Calculated properties

| compound | system | theory | remark | switching barrier [meV per 8-atom cell] |
|---|---|---|---|---|
| single-layer NbOCl2 with the NbOI2-type structure | at +2% strain along the metal-oxygen chain axis with the other axis held, uniform polarization reversal at fixed lattice | DFT-PBEsol | not checked against measurements | 79.59 |